Computed values

compound	symmetry	case	experiment	theory	remark	result
hexagonal VAlC$_{2}$	P6$_{3}$mc	-	-	HSEsol	-	calculated widest gap near the Fermi level 1.094 eV; calculated gap between filled and empty levels 1.094 eV
trigonal SnZrS$_{3}$Se	P3m1	substitutional P impurity at the S site (site 2 of 3), on 1 of 12 sublattice sites	-	PBE0	doubtful: the k-mesh, or the interpolation on it, may be too coarse	calculated widest gap near the Fermi level 0.829 eV; calculated gap between filled and empty levels 0.612 eV; net spin moment of the cell 1 μB; largest spin moment on one atom 0.142 μB
BaTiO3	Pm	-	BaTiO3 (P4mm): band gap = 3.25 eV	GGA-PBEsol	-	calculated widest gap near the Fermi level 2.098 eV; calculated gap between filled and empty levels 2.098 eV
cubic AlLu$_{4}$LiSe$_{8}$	F-43m	-	-	PBE0@PBE	-	calculated widest gap near the Fermi level 2.153 eV; calculated gap between filled and empty levels 2.153 eV